1. monoclinic ZnNbVO<sub>6</sub> (Cm, #8): LDA hole effective mass (harmonic mean over directions) 1.708 mₑ
2. Ga2CS (P-4m2): rVV10 hole effective mass (harmonic mean over directions) 0.317 mₑ
3. high-pressure clinoenstatite (MgSiO<sub>3</sub>) (C2/c, #15), +2% (100) biaxial strain: WC (remark: doubtful) hole effective mass (harmonic mean over directions) 2.843 mₑ
4. cubic LiLuNiGe (F-43m, #216), in the LiLuNiSi lattice: EV93 hole effective mass (harmonic mean over directions) 0.296 mₑ, maximum spin magnetic moment on a single atom 0.000 Bohr magnetons
5. monoclinic Al<sub>2</sub>B<sub>2</sub>PAs<sub>3</sub> (Cm, #8): r²SCAN hole effective mass (harmonic mean over directions) 0.297 mₑ
6. monoclinic C<sub>6</sub>N<sub>6</sub>O<sub>3</sub> (P2<sub>1</sub>, #4): HSE06+D3(BJ) (remark: doubtful) hole effective mass (harmonic mean over directions) 4.982 mₑ
7. trigonal Sr<sub>2</sub>ZnO<sub>3</sub> (P-3m1, #164): LMBJ (remark: doubtful) hole effective mass (harmonic mean over directions) 1.361 mₑ
8. tetragonal AgAuZnSiS<sub>4</sub> (I-4, #82), -1% (001) biaxial strain: optB88-vdW hole effective mass (harmonic mean over directions) 0.949 mₑ
9. trigonal ordered MoSe<sub>0.25</sub>Te<sub>1.75</sub> (P3m1, #156), biaxially strained by -3.6% in the (0001) plane, cell otherwise fixed: GLLB-SC hole effective mass (harmonic mean over directions) 0.805 mₑ
10. tetragonal FeGa<sub>3</sub> (P4<sub>2</sub>/mnm, #136), +1.5% [100] uniaxial strain: PBEsol hole effective mass (harmonic mean over directions) 1.238 mₑ, ΔE vs. the undeformed cell 1.767 meV atom⁻¹, uniaxial stress (tension positive) 2.466 GPa
11. orthorhombic MgSiN<sub>2</sub>, uniaxial [001] strain of +1.6%, laterally clamped: r²SCAN hole effective mass (harmonic mean over directions) 1.445 mₑ, ΔE vs. the undeformed cell 2.687 meV atom⁻¹, uniaxial stress (tension positive) 5.449 GPa
12. rhombohedral ScCuO<sub>2</sub>: PBEsol (remark: doubtful) hole effective mass (harmonic mean over directions) 0.901 mₑ
13. rhombohedral LaCrO3, biaxially strained by -1.5% in the (10-10) plane: mBJ (remark: doubtful) hole effective mass (harmonic mean over directions) 4.508 mₑ
14. cubic AlN (Fm-3m, #225): SCAN+rVV10 hole effective mass (harmonic mean over directions) 0.555 mₑ
15. rhombohedral Ba<sub>3</sub>As<sub>2</sub>O<sub>8</sub> (R-3m, #166), in the Ba<sub>3</sub>Nb<sub>2</sub>O<sub>8</sub> lattice: PBEsol hole effective mass (harmonic mean over directions) 2.344 mₑ
16. tetragonal HgI (I4/mmm, #139), pressurized to 1 GPa: LDA hole effective mass (harmonic mean over directions) 0.423 mₑ
17. tetragonal CuAl<sub>3</sub>As<sub>2</sub>Te<sub>2</sub> (P-4m2, #115): r²SCAN (remark: doubtful) hole effective mass (harmonic mean over directions) 0.350 mₑ
18. triclinic SeS (P1, #1): rMGGAC (remark: doubtful) hole effective mass (harmonic mean over directions) 0.843 mₑ
19. triclinic C<sub>4</sub>H<sub>5</sub>N<sub>3</sub>O<sub>5</sub> (P-1, #2), pressurized to 3 GPa: r²SCAN+D3(BJ) (remark: doubtful) hole effective mass (harmonic mean over directions) 2.831 mₑ
20. monoclinic YSeF (C2/m, #12): SCAN+rVV10 hole effective mass (harmonic mean over directions) 0.833 mₑ
21. orthorhombic CrFCl<sub>2</sub> (Immm, #71), +2% (001) biaxial strain: TASK hole effective mass (harmonic mean over directions) 2.099 mₑ, maximum spin magnetic moment on a single atom 2.941 Bohr magnetons
22. CdI2-type HfSe<sub>2</sub>, +3% [0001] uniaxial strain: rev-vdW-DF2 hole effective mass (harmonic mean over directions) 0.243 mₑ, ΔE vs. the undeformed cell 2.130 meV atom⁻¹, uniaxial stress (tension positive) 0.910 GPa
23. orthorhombic SnO (Pmn2<sub>1</sub>, #31): rev-vdW-DF2 hole effective mass (harmonic mean over directions) 0.889 mₑ
24. RbLiMoO4 (P63): PBEsol (remark: doubtful) hole effective mass (harmonic mean over directions) 5.231 mₑ
25. tetragonal AuCsBr3 perovskite, biaxially strained by -2.4% in the (001) plane: r²SCAN hole effective mass (harmonic mean over directions) 0.143 mₑ, ΔE vs. the undeformed cell 6.322 meV atom⁻¹, mean in-plane stress σ<sub>∥</sub> (positive = tensile) -1.249 GPa
26. InGaO3 (P61), -2% uniaxial strain along [0001]: PBEsol (remark: doubtful) hole effective mass (harmonic mean over directions) 6.468 mₑ
27. rhombohedral In<sub>2</sub>AlGaSe<sub>6</sub> (R3m, #160): rev-vdW-DF2 hole effective mass (harmonic mean over directions) 0.691 mₑ
28. triclinic C<sub>10</sub>H<sub>24</sub>Cu<sub>2</sub>N<sub>4</sub>O<sub>8</sub> (P-1, #2), pressurized to 4 GPa: HSE06+D3(BJ) (remark: not the ground state; doubtful) hole effective mass (harmonic mean over directions) 2.018 mₑ
29. tetragonal InVO<sub>4</sub> (I4<sub>1</sub>/a, #88), +3% [100]/[001] shear strain: rMS-RPBEl (remark: doubtful) hole effective mass (harmonic mean over directions) 1.850 mₑ
30. hexagonal WSSe (P-6m2, #187), -0.5% (0001) biaxial strain: GLLB-SC (remark: doubtful) hole effective mass (harmonic mean over directions) 0.789 mₑ
31. triclinic C<sub>18</sub>H<sub>18</sub>Br<sub>2</sub>N<sub>2</sub>O<sub>2</sub> (P-1, #2): r²SCAN+D3(BJ) hole effective mass (harmonic mean over directions) 3.619 mₑ
32. Ba3Hf2S7 (I4/mmm), +3.6% shear strain between [110] and [001]: r²SCAN hole effective mass (harmonic mean over directions) 0.813 mₑ, ΔE vs. the undeformed cell 2.891 meV atom⁻¹, shear stress σ<sub>s</sub> 0.978 GPa